Simulation summary

Formula  Space group  Method  CIE L*  Colour parameter a*  Yellowness (b*)  Chroma C*
Li2AuTl  F-43m  r2SCAN  92  -7  23  24
Ti3CoZn2  P4/mmm  r2SCAN  76  0.00  -1  1
NiInGa  F-43m  r2SCAN  74  10  -14  17
HoRh2Si2  I4/mmm  r2SCAN  79  -4  12  13
HfGa3  I4/mmm  r2SCAN  83  -1  -1  1
La5Pd6  Cmmm  r2SCAN  74  1  1  2
CaPd4Al3  R-3m  r2SCAN  85  -2  14  14
RuAgZn  P4/nmm  r2SCAN  83  4  2  4
Rh2IrGa3  P4/mmm  r2SCAN  74  -1  -1  1
Ac2Sc2Ge2C  I4/mmm  r2SCAN  71  1  3  3
BaIrZnIn2  P4/mmm  r2SCAN  73  2  -4  5
ThPdAl  P-62m  r2SCAN  81  -1  5  5
B19 AuCd  Pmma  r2SCAN  92  -2  -1  2
BaPtZn4  Pmma  r2SCAN  79  6  2  7
Sc3Mg2Rh  Cmmm  r2SCAN  78  -1  10  10
Ca4PdAu3  Pmm2  r2SCAN  76  2  5  6
Mg10In6Ga  P-31m  r2SCAN  92  1  1  1
Hf2Sn  Pnma  r2SCAN  77  0.00  3  3
Zr2Pt  Pnma  r2SCAN  76  1  3  3
SrMg2Zn2Ge2  R-3m  r2SCAN  78  4  -6  7
Ta5Nb4Pd2  C2/m  r2SCAN  83  0.00  4  4
Ca2YRh  Amm2  r²SCAN+rVV10  77  2  5  6
MnNiRuGe  F-43m  r2SCAN  76  0.00  2  2
LaInGe2  P42mc  r2SCAN  79  3  -4  5